{"formula": "O vacancy in the interface region of nitrided SiO2 on Si(001)", "case": "a-SiO2 side, 2.7 Å from interface 1, site with 2 Si nearest neighbors", "xc": "DFT-HSE06", "remark": "one site in one model; shallow levels aren't counted", "stable defect charge state q from VBM to CBM of Si [e]": 0.00}